Computed values

crystal  method  remark  separation work [J m⁻²]  W<sub>ad</sub> (capped at 2γ_metal) [J m⁻²]  Young's contact angle [°]
Sb<sub>2</sub>O<sub>3</sub>(100) (valentinite type)–Tl(0001) interface  r²SCAN+rVV10  this method failed a lab check: a work of adhesion's change between two substrates  0.230  0.226  121